Calculated properties

## Li2CoRhO4 [C2/m]
SCAN results
harmonic average of the effective mass of holes over crystal directions: 2.958 m_e

## ordered Si<sub>0.5</sub>Ge<sub>0.5</sub> [R-3m], lattice fixed to that of SiSn
PBEsol results
elastic stiffness coefficient c<sub>44</sub>: 36.57 GPa

## MgAg2SiTe4 [I-4]
PBE results
calculated VBM–CBM gap: 0.88 eV

## Al2 In1 P3 [P3m1], biaxial ε<sub>∥</sub> = -2.4%, (0001) plane
PBEsol results
V/N: 21.3 A^3/atom